Computed values

According to RPBE//rev-vdW-DF2, SiCH2CHCH2 on the mixed cobalt/silicon-terminated CoSi (100) surface (remark: the same calculation in rev-vdW-DF2 missed its lab check) has a formation energy referenced to gas-phase CH4, SiH4 and H2 of 2.80 eV. At the r²SCAN level, an O atom (bonded to 1 In, 1 Ga and 2 Zn at 1.92 to 2.36 Å) in amorphous InGaZnO4 (cooled at 270 K/ps) (defect-free, quenched sample 7) (remark: such values missed their lab check; a learned potential made the glass) shows a ¹⁷O quadrupolar coupling constant C_Q of 3.57 MHz and a ηQ of 0.84.